At the r²SCAN+rVV10 level, CdSnTeO6 (P312) shows a calculated energy gap of 2.18 eV.
According to DFT (r2SCAN), Pd2TiBO5 (P4/nmm) has a maximum local moment m_max of 0.99 μ_B, a μ_0M_s of 0.00 T, a magnitude of the spin polarisation P at the Fermi energy of 0.0 % and an energy advantage of parallel spin alignment over the best alternative arrangement of -24 meV per magnetic atom.
At the r²SCAN+U level, BiCrO4 (P6222) shows a calculated energy gap of 0.00 eV.
According to hybrid DFT (HSE06), delta-tantala has a calculated energy gap of 2.52 eV. In experiments on Ta2O5 (phase not stated), the band gap is 4.0 eV.
According to r²SCAN+rVV10, copper chromium diselenide (R3m) (element: Cu) has a calculated band gap after complete Cu removal of 0.00 eV.
At the r²SCAN+rVV10 level, fluorite-type cobalt fluoride shows a crystallographic density Dx of 5.33 g/cm³, a decomposition energy ΔEd (compound minus competing phases) of 23 meV per atom and a cohesive energy of the solid of 4.49 eV per atom. When CoF2 (P42/mnm) is measured, the density is 4.46 g/cm³ (298 K) and the cohesive energy is 4.37 eV per atom (heats of formation).
According to r²SCAN+rVV10, Cs2Zn(SeO3)2 (R-3m) has a rigidity modulus of 24 GPa and an elastic modulus (E) of 63 GPa.
At the r²SCAN+rVV10 level, Y(BH4)Br2 (I222) (gap: G0W0, wavelength: 589, thickness: 500) shows a calculated Kane energy at the minimum direct band gap of 0.06 eV.